Calculated properties

Zr2HfCN2 (P3m1), same cell size and shape as Ti2HfCN2 / vdW-DF-cx / calculated bandgap energy: 0.0 eV
Hf2TiNb4N7 (Imm2), sheared by +3.38% between the [100] and [001] axes / PBEsol / average distance from each atom to its closest neighbor: 2.140 Å / shortest Hf–X distance (X in the first shell): 2.142 Å / maximum first-shell bond length around hafnium: 2.217 Å
aluminum tantalate (Pnc2) / HSE06@PBE / calculated bandgap energy: 5.6 eV
Zr3NbN4 (P4/mmm) / r2SCAN / density of states within about 0.4 eV of the Fermi energy: 0.374 states/eV per atom
hexagonal close-packed aluminum / PET-OMat-S (machine-learned potential) (remark: without LO-TO splitting) / highest optical phonon frequency at Γ: 286 cm-1
SnSiO3 (R-3) / PBE0@PBE / calculated smallest direct gap: 4.640 eV
CrPtO2 (C2/m), -1% biaxial strain in the (010) plane / PBEsol (remark: doubtful: the average over energy may be far from the value at the Fermi level itself, and can even change the other way) / density of states within about 0.4 eV of the Fermi energy: 0.165 states/eV per atom
FeCo2Sn3 (Cmmm) / LDA / net magnetization: 0.2 μ_B/atom
ordered Si0.5Ge0.5 (Cm), pressurized to 0.5 GPa / GFN1-xTB (tight binding) / lowest zone-centre optic mode frequency (negative when imaginary): 75.75 cm-1
TiWS2Te2 (P-6m2), pressurized to 1 GPa / r2SCAN+rVV10 / a: 3.310 Å / unit-cell parameter c: 13.51 Å / density ρ: 7.136 g cm⁻³ / average distance from each atom to its closest neighbor: 2.596 Å / mean distance between the tungsten site and the 6 closest atoms: 2.441 Å
ZrPtNi2Si4 (Pm), sheared by +3% between the [010] and [001] axes / PBEsol / density of states within about 0.2 eV of the Fermi energy: 0.394 states/eV per atom / elastic strain energy: 2.514 meV/atom / shearing stress: 1.837 GPa
Si6GeC5 (P31m) / PBE / mean atomic volume: 12 Å³ per atom
ordered Ta1.5Nb0.5O5 (Cm), (100)-plane biaxial strain: -1.5% / PBEsol / maximum first-shell bond length around niobium: 2.239 Å / εzz (z normal to the (100) plane): 1.899 %
CoAgCu2 (P2) / PBE / density of states within about 0.2 eV of the Fermi energy: 0.829 states/eV per atom / spin polarization near the Fermi level: -63.63 % / largest atomic spin magnetic moment: 1.741 μB
ordered HgSe0.5Te0.5 (R3m) / PET-OMat-S+D3(BJ) (machine-learned potential) / Hill shear modulus: 13.26 GPa / aggregate Young's modulus Y (VRH): 36.12 GPa / elastic constant C11: 66.75 GPa / elastic constant C12: 34.45 GPa / elastic constant C13: 29.61 GPa / elastic constant C33: 70.80 GPa
ordered Al1.5Ga0.5O3 (R32) / PBE+D3(BJ) (remark: doubtful: it includes the strain energy of another functional's geometry) / relative energy vs. R3 ordering: 9.084 meV/atom